DFT results

r²SCAN+rVV10 gives clean p(2×2) Ge(100) with tilted (buckled) surface dimers and adsorbed SiH3Cl (coverage 0.78 per nm², intact) (remark: at best metastable, as a reacted form is lower in r2SCAN+rVV10) a shortest interfacial Cl-Ge bond, adsorbate Cl to substrate Ge of 2.84 Å, a largest change in silicon-chlorine bond length on adsorption of 0.037 Å and a largest change in silicon-hydrogen bond length on adsorption of -0.003 Å.